Task: estimate the transition-state theory on ωB97M-V//r²SCAN+rVV10 result for the reaction [C4H9O3P]H* + RuO4 → [C4H9O3P]ORuO2(OH)* at a full inhibitor layer of butylphosphonic acid (bound by BuPO3H2 + OH* → PC4H10O3* + H2O; 0.7 per nm²) on methylated a-SiO2 representing SiOCH, with surface densities of 2.8 nm⁻² for Si-CH3 and 1.4 nm⁻² for OH (1.45 nm² periodic slab, gas held at 10 Pa) (remark: not checked against measurements; its electronic state is in doubt; one patch of a glass that a learned potential made; the slab may have a lower form; with estimated vibrations).
Answer: log10(net TOF / s⁻¹) at 150 °C, without competing reactions -7.0, log10(net TOF / s⁻¹) at 250 °C, without competing reactions -5.5 and log10(net TOF / s⁻¹) at 350 °C, without competing reactions -4.4